First-principles data

Task: estimate the dielectric-dependent r2SCAN hybrid on r2SCAN geometries result for As_Si at the C core of the 90° Shockley partial dislocation in CSi (No. 216) (Burgers vector 1/6⟨112⟩, line along ⟨110⟩, glide plane (111), core structure: glide set, with the double-period reconstruction, one defect per 12.3 Å of line) (remark: the same calculation in r2SCAN missed its lab check in Si).
Answer: defect–dislocation interaction energy at defect charge q = +1, with attraction counted as positive 0.25 eV

Task: estimate the DFT (r2SCAN) result for Zr substituting for Si at the 90° Shockley partial in Si (No. 227) (Burgers vector 1/6⟨112⟩, line along ⟨110⟩, glide plane (111), core structure: glide set, with the double-period reconstruction, one defect per 15.4 Å of line) (remark: this method missed its lab check).
Answer: defect–dislocation interaction energy at defect charge q = 0, with attraction counted as positive 1.49 eV